With HSE06, we obtain for an O vacancy near the interface of Al2O3 on cation-terminated In0.5Ga0.5As(001) (0.8 Å into the amorphous Al2O3 from interface 2, the lower cation-terminated (001) face of In0.5Ga0.5As against Al2O3, at a site bonded to 1 Al + 1 Ga + 1 In) (remark: one site in one model) a net spin moment (charge state +2) of 0.00 μB and a shortest distance across the vacancy, Al-In (charge state +2) of 4.54 Å.
Calculations on the Fe_{Si} defect in alpha-quartz SiO2 (net spin moment: 4 μB for charge 0, 5 μB for charge -1, metastable defect configuration for charge -1) with r2SCAN (remark: such values missed their lab check) yield a relaxation energy (charge 0, from the geometry of charge -1) of 1.09 eV, a Huang Rhys factor (charge 0, from the geometry of charge -1) of 29, an effective phonon energy (charge 0, along the 0/-1 configuration coordinate) of 29 meV, a relaxation energy (charge -1, from the geometry of charge 0) of 1.26 eV, a Huang Rhys factor (charge -1, from the geometry of charge 0) of 32 and an effective phonon energy (charge -1, along the 0/-1 configuration coordinate) of 32 meV.
With HSE06, we obtain for monoclinic (P21/c) ZrO2 with V on 12.5% of the cation sites and compensating vacancies on 3.12% of the cation sites (stress-free, one quasi-random Zr27V4O64 cell) (remark: not checked against measurements) a mean optical permittivity of 4.63.
Calculations on the gas-phase dissociative ionization e⁻ + GaCl2(NMe2) → GaCl(NMe2) + Cl⁺ + 2 e⁻ with CCSD(T)//ωB97X-D3(BJ) (remark: not checked against measurements) yield a thermochemical threshold energy at 0 K of 17.29 eV.
Calculations on the gas-phase dissociative ionization e⁻ + SiCpCl2 → SiCl2⁺ + Cp + 2 e⁻ with CCSD(T)//ωB97X-D3(BJ) (remark: not checked against measurements) yield a thermochemical threshold energy at 0 K of 10.92 eV.
With LAK on r²SCAN geometries, we obtain for an O atom (bonded to 2 In and 2 Ga; 3.26 Å from the defect) at interstitial H (charge +1; as a hydroxyl; nearest metals Zn at 2.4 Å, Zn at 2.4 Å, Zn at 2.4 Å, Ga at 2.4 Å and In at 2.7 Å) in amorphous InGaZnO4 of low density (5.53 g/cm³) (remark: such values missed their lab check; a learned potential made the glass) a quadrupole coupling C_Q of ¹⁷O of 3.09 MHz.
Calculations on gaseous Ir(OH) (name: hydroxoiridium) with ωB97M-V//ωB97X-D3(BJ) (remark: not checked against measurements; a ground state's spin is unsure) yield an adiabatic electron affinity of 1.16 eV.
Calculations on *Al(CH3CH(CH2)CH3)3Cl → *Al(CH3CH(CH2)CH3)2Cl + *CH3CH(CH2)CH3 on RhAl(110) (Al/Rh termination) with harmonic transition-state theory on RPBE//rev-vdW-DF2 yield a log10 of the forward rate constant in s⁻¹ (200 °C) of 8.3, a log10 of the forward rate constant in s⁻¹ (300 °C) of 9.2 and a log10 of the forward rate constant in s⁻¹ (400 °C) of 9.8.
With r²SCAN on RPBE geometries, we obtain for substitutional Ni solute on the Co site at the core of a basal-slip ⟨a⟩ edge dislocation in Co (P63/mmc, hexagonal) (Burgers vector b = 1/3⟨11-20⟩, dislocation line ∥ ⟨1-100⟩, glide plane (0001), defect spacing along the line 8.7 Å) (remark: this method missed its lab check in other metals; only the best place tried, as it's hardly bound or is repelled; this method wrongly puts fcc cobalt below hcp) a binding energy to the dislocation (positive if they attract) of -0.01 eV.
Calculations on surface decomposition of SiH2I* to SiH2* + I* on the Si termination of NbSi2(10-12) with harmonic transition-state theory on rev-vdW-DF2 (remark: this method missed its lab check on barriers; a bond is so stretched that an adsorbate may be little more than its pieces; the saddle has no imaginary mode on a rigid slab) yield a log10 of the forward rate constant in s⁻¹ (200 °C) of 12.2, a log10 of the forward rate constant in s⁻¹ (300 °C) of 12.2 and a log10 of the forward rate constant in s⁻¹ (400 °C) of 12.2.
With PBEsol, we obtain for vacancy-compensated Mg-doped Pca2₁ Hf0.5Zr0.5O2, Mg on 3.12% of cation sites and vacancies on 1.56% of O sites (biaxially strained (-3%) (111) film, single Zr16Hf15MgO63 SQS, coherent polarization reversal, O-crossing path through Pbcm (cation planes traversed)) (remark: not checked against measurements) a switching barrier of 124.2 meV per formula unit, an energy of the reversed state relative to the start, with the dopants left in place of 1.5 meV per formula unit and a spontaneous polarization (half the charge switched along c) of 66.3 μC/cm².
Calculations on a proton bound to O at the 180° domain wall on (11-20) in R3c LiNbO3 (Y-type domain wall, defect charge +1, position (0.25, 0.625, 0.875) referred to the paraelectric parent's rhombohedral cell, one defect per 82 Å² in the wall plane) with PBEsol on r²SCAN+rVV10 geometries (remark: not checked against measurements; the defect changes its form as the wall passes; uncorrected for its images' field, which can attract the wall) yield a barrier for the wall to step through the defect (easier direction) of 0.075 eV, a barrier for the wall to step through the defect (harder direction) of 0.118 eV, a highest overall climb for the wall to pass the defect (easier direction) of 0.637 eV and a highest overall climb for the wall to pass the defect (harder direction) of 0.664 eV.
Calculations on the reaction Si-N + HF → Si-F + H-N of one molecule with one Si-N bond in amorphous Si3N4 (at one 1.66 Å bond picked for a low transition state, with the attacked Si bonded to 4 N, and the leaving N to 3 Si at angles of 113° and 121° to the bond) with PBE0-D3(BJ) on r²SCAN+rVV10 geometries (remark: a learned potential made the glass) yield a computed gap of the cell at Γ (before the molecule comes) of 5.17 eV and a computed gap of the cell at Γ (with the molecule beside it, before it reacts) of 5.26 eV.
With r2SCAN, we obtain for oxygen vacancy in amorphous In–Ga–Zn–O (In:Ga:Zn = 2:3:1) (avg. over O sites with 1 O–In, 1 O–Ga and 1 O–Zn bonds) (remark: a learned potential made the glass; not checked against measurements) an energy relative to the average O site (charge +2) of 0.01 eV.
With HSE06 on r²SCAN geometries, we obtain for an O atom (bonded to 3 Ga; 2.41 Å from the defect) at an O vacancy (charge 0; the missing O was bonded to 4 Ga; nearest metals Ga at 1.4 Å, Ga at 2.0 Å, Ga at 2.1 Å, Ga at 2.2 Å and Ga at 3.4 Å) in non-crystalline Ga2O3 (remark: such values missed their lab check; a learned potential made the glass) a quadrupole coupling C_Q of ¹⁷O of 5.86 MHz.
With ωB97M-V//ωB97X-D3(BJ), we obtain for the gas-phase dissociative electron attachment e⁻ + GeMe3(NHtBu) → GeMe3 + NHtBu⁻ (remark: not checked against measurements) a thermochemical threshold energy at 0 K of 2.79 eV.